rev-vdW-DF2 predicts that the reaction NO* → N* + O* on Si-terminated MnP-type RhSi(011) (axes b < a < c) has a N-O distance in the transition state (breaking bond) of 1.88 Å, a magnitude of the transition state's imaginary frequency (rigid slab) of 349 cm-1, a net Bader charge on the adsorbate in the transition state of -1.97 e and a zero-point correction to the forward barrier of -0.04 eV.

rev-vdW-DF2 gives the reaction NO* → N* + O* on Ru(10-11) a N-O distance in the transition state (breaking bond) of 1.68 Å, a magnitude of the transition state's imaginary frequency (rigid slab) of 469 cm-1, a net Bader charge on the adsorbate in the transition state of -1.16 e and a zero-point correction to the forward barrier of -0.04 eV.